Computed values

Q: What does RPBE//rev-vdW-DF2 give for the reaction H2* → 2 H* on Ru(0001) precovered with 1.9 dmpd per nm² (1.59 nm² cell, dmpd: 2,4-dimethylpentadienyl) (remark: the clean surface's cell may differ in width)?
A: The E<sub>TS</sub>(covered) − E<sub>TS</sub>(clean), both relative to the gas phase is 0.28 eV.

Task: estimate the r2SCAN+rVV10//rev-vdW-DF2 result for HI* + Cl* → HCl* + I* over Mo(110) at an Cl precoverage of 8.9 per nm² (1.12 nm² cell) (remark: the same calculation in rev-vdW-DF2 missed its lab check on clean surfaces' barriers; it binds differently on the clean surface).
Answer: E<sub>TS</sub>(covered) − E<sub>TS</sub>(clean), both relative to the gas phase 2.87 eV

Task: estimate the rev-vdW-DF2 result for the reaction Ir(C2H4)2(acac)* → Ir(C2H4)(acac)* + C2H4* on Ir(211) precovered with 4.4 Al per nm² (1.82 nm² cell, acac: acetylacetonate) (remark: this method missed its lab check on clean surfaces' barriers; DFT didn't follow the whole path; the clean surface's value is doubtful; it binds differently on the clean surface).
Answer: E<sub>TS</sub>(covered) − E<sub>TS</sub>(clean), both relative to the gas phase 0.04 eV

Q: What does RPBE//rev-vdW-DF2 give for the elementary step SiH_ad → H_ad + Si_ad on the Rh(111) surface in the presence of 7.9 coadsorbed CO per nm² (1.01 nm² cell) (remark: the barrier may be too high, as the path starts above the reactants' lowest state; the clean surface's value is doubtful)?
A: The E<sub>TS</sub>(covered) − E<sub>TS</sub>(clean), both relative to the gas phase is 0.71 eV.